Calculated properties

- Sr2K2NiO2Se2 in I4/mmm: GGA-PBEsol density of electronic states g(E) within roughly 0.2 eV on either side of the Fermi level 0.515 states/eV per atom, near-E_F spin polarization -78.96 %, Voigt–Reuss–Hill shear modulus 20.41 GPa, E_Hill 54.48 GPa, C11 72.16 GPa, C12 59.95 GPa